First-principles data

| crystal | space group | system | theory | largest spin moment on one atom [μB] |
|---|---|---|---|---|
| FeCo3Al2 | P4/mmm | Ni substituting for Co (8-fold site), 1 in 12 | HSEsol | 3.227 |